Computed values

* C5H9Cl4Hg2NO2 (space group P1): rVV10 (remark: doubtful: the cell isn't fully relaxed) theoretical smallest direct gap 2.725 eV
* Sn2PbBa3O9 (space group P-3m1, No. 164): r²SCAN theoretical band gap 0.36 eV
* Al2Cr3NbC2 (space group P3m1, No. 156), -3% (0001) biaxial strain: HSE06 volume 11.2 Å³ per atom
* AgK2Br7 (space group I4/mmm, No. 139): PBEsol electron effective mass 0.12 electron masses
* La3CuZrS7 (space group P63): PBEsol electron effective mass 0.76 electron masses
* Ga2In4Se5S (space group P3m1, No. 156), external pressure of 4 GPa: r²SCAN+D3(BJ) volume 24.7 Å³ per atom
* Ba4AsTe3 (space group Pm-3m, No. 221): r²SCAN volume 42.6 Å³ per atom
* NiHfSi2 (space group Cmcm, No. 63): HSE06 theoretical band gap 0.00 eV
* ZrMnLiS4 (space group Imma, No. 74): PET-OMat-S (machine-learned potential) (remark: doubtful: it relaxed to a cell whose proportions differ from the given one's by over 8%) bulk modulus 50 GPa
* S7O6F30 (space group R-3): HSE06 theoretical band gap 5.32 eV
* InVNbC (space group P-3m1, No. 164): LDA density of states within about 0.2 eV of the Fermi level 0.656 states/eV per atom
* Al2B5N4P3 (space group Imm2, No. 44): r²SCAN density of states within about 0.4 eV of the Fermi level 0.161 states/eV per atom
* VCl3, sheet: HSE06 magnetic moment 0.50 μB per atom
* In2MgGeN4 (space group I-42m, No. 121): r²SCAN theoretical smallest direct gap 1.242 eV
* BaPbSn2O6 (space group Pmm2): TPSS electron effective mass 0.24 electron masses
* Sn6CuPd (space group R-3, No. 148), lattice parameters set to PdAuSn6 values: r²SCAN mean distance to the nearest neighbour 2.706 Å, mean distance from the Cu site to its 6 nearest neighbours 2.703 Å